Simulation summary

## vanadium digermanide (#180), dilute solid solution of gallium
PBEsol results
solution energy of Ga: -0.08 eV
enthalpy of solution of Ga at saturation: 0.00 eV
volume change per Ga solute atom: 0.0 Å³
solution enthalpy difference (at saturation minus from the element): 0.09 eV

## orthorhombic Y3Ge5, dilute solid solution of gallium
r2SCAN results
solution energy of Ga: -0.15 eV
enthalpy of solution of Ga at saturation: 0.00 eV
volume change per Ga solute atom: 0.3 Å³

## Hf2SnN MAX phase, dilute solid solution of gallium
r2SCAN results
solution energy of Ga: -0.60 eV
enthalpy of solution of Ga at saturation: 0.24 eV
volume change per Ga solute atom: -5.5 Å³

## MnCo4Ge6 (#121), dilute solid solution of gallium
r2SCAN results
solution energy of Ga: -0.37 eV
enthalpy of solution of Ga at saturation: -0.16 eV
volume change per Ga solute atom: -0.1 Å³

## ordered TiGe0.5Si1.5 (#59), dilute solid solution of gallium
r2SCAN results
solution energy of Ga: -0.25 eV
enthalpy of solution of Ga at saturation: -0.25 eV
volume change per Ga solute atom: -0.3 Å³
solution enthalpy difference (at saturation minus from the element): 0.00 eV

## iron monogermanide (#12), dilute solid solution of gallium
r2SCAN results
solution energy of Ga: -0.36 eV
enthalpy of solution of Ga at saturation: -0.15 eV
volume change per Ga solute atom: -0.5 Å³

## Fe2Ir3 (#166), dilute solid solution of gallium
r2SCAN results
solution energy of Ga: -0.71 eV
enthalpy of solution of Ga at saturation: 0.26 eV
volume change per Ga solute atom: 1.6 Å³

## Co3Ir7 (#12), dilute solid solution of gallium
r2SCAN results
solution energy of Ga: -0.58 eV
enthalpy of solution of Ga at saturation: 0.28 eV
volume change per Ga solute atom: 3.0 Å³

## Co21Sn2B6 (#225), dilute solid solution of gallium
r2SCAN results
solution energy of Ga: -0.46 eV
enthalpy of solution of Ga at saturation: -0.08 eV
volume change per Ga solute atom: 2.2 Å³

## MnP-type palladium monosilicide (#62), dilute solid solution of gallium
r2SCAN results
solution energy of Ga: -0.46 eV
enthalpy of solution of Ga at saturation: -0.18 eV
volume change per Ga solute atom: 1.0 Å³

## hR24-tungsten triboride, dilute solid solution of gallium
r2SCAN results
solution energy of Ga: 2.99 eV
enthalpy of solution of Ga at saturation: 2.99 eV
volume change per Ga solute atom: 1.6 Å³

## Co3NiSi8 (#221), dilute solid solution of gallium
r2SCAN results
solution energy of Ga: 0.33 eV
enthalpy of solution of Ga at saturation: 0.46 eV
volume change per Ga solute atom: 3.3 Å³

## MnFe3Si4 (#146), dilute solid solution of gallium
r2SCAN results
solution energy of Ga: 0.33 eV
enthalpy of solution of Ga at saturation: 0.38 eV
volume change per Ga solute atom: 4.5 Å³
solution enthalpy difference (at saturation minus from the element): 0.05 eV

## Fe5Co4 (#139), dilute solid solution of gallium
r2SCAN results
solution energy of Ga: -0.10 eV
enthalpy of solution of Ga at saturation: 0.20 eV
volume change per Ga solute atom: 1.8 Å³

## Mo3B2 (P4/mbm), dilute Ga solute
r2SCAN results
solution energy of Ga: 0.44 eV
enthalpy of solution of Ga at saturation: 1.18 eV
volume change per Ga solute atom: -2.1 Å³